Simulation summary

Crystal, System, Theory, Si-Ge bond length of the newly formed bond in the product [angstrom], H-Ge bond length of the newly formed bond in the product [angstrom]
otherwise H-passivated Si(001)-2×1 surface, "reaction Si2H6(g) → Si2H5* + H* (dissociative adsorption) at the two atoms of one dimer (bare Ge and bare Ge), 2.36 nm² cell", r²SCAN+rVV10, 2.38, 1.54